compound & case & functional & Hirshfeld spin population on the ethylcyclopentadienyl ligand & Hirshfeld spin population of the methyl group & lowest Hirshfeld spin population among the carbonyl ligands & highest CO ligand spin population (Hirshfeld) \\
\hline
gaseous Ru(EtCp)Me(CO)2⁻ & doublet, anion of: dicarbonyl(ethylcyclopentadienyl)(methyl)ruthenium & ωB97X-D3(BJ) & 0.14 & 0.01 & 0.02 & 0.51 \\